| Crystal | Space group | Case | Functional | Remark | Result |
|---|---|---|---|---|---|
| Zn2Cd2CaTe5 | R3m | - | DFT-LDA | - | computed smallest direct gap 0.699 eV |
| HfSr2S4 | I4/mmm | on the lattice of Ba2HfS4 | PBE0 | - | computed band gap 2.2 eV |
| ordered In0.4Al0.6P0.2As0.8 | I-4m2 | - | r²SCAN+D3(BJ) | - | volume 24 Å³/atom |
| PbNi2Sn2O7 | I4/mmm | on the lattice of BaNi2Sn2O7 | DFT-LDA | - | magnetic moment 0.3 μB/atom |
| YTi3B8 | P6/mmm | - | MS-B86bl | doubtful: it includes the strain energy of another functional's geometry | formation energy -0.9 eV/atom |
| NiPd5 | P4/mmm | - | DFT (PBEsol) | - | density of states within about 0.2 eV of the Fermi level 1.749 states/eV per atom; spin polarisation near the Fermi level -37.93 %; shear modulus (Hill average) 66.83 GPa; Young's modulus (Hill average) 180.8 GPa; elastic constant C11 307.8 GPa; elastic constant C12 126.9 GPa |
| Ca3GeS4 | Pmm2 | - | DFT (PBEsol) | - | transverse speed of sound in a polycrystal 3.497 km/s; elastic Debye temperature 413.1 K |
| MoZrN2 | Pmmn | - | HISS+SOC | - | density of states within about 0.2 eV of the Fermi level 0.414 states/eV per atom |
| IrRuY | Imma | - | OFR2 | - | density of states within about 0.2 eV of the Fermi level 0.949 states/eV per atom |
| PtRu2 | P-6m2 | - | DFT (PBEsol) | without LO-TO splitting | highest zone-center phonon 286 cm-1 |
| ordered Cd0.6Hg0.4S | R3m | - | HSE06 hybrid DFT | - | computed band gap 1.1 eV |
| V3C2N | Immm | +0.5% biaxial strain in the (001) plane | DFT (PBEsol) | - | lowest optical phonon at the zone centre (negative if imaginary) 100.2 cm⁻¹ |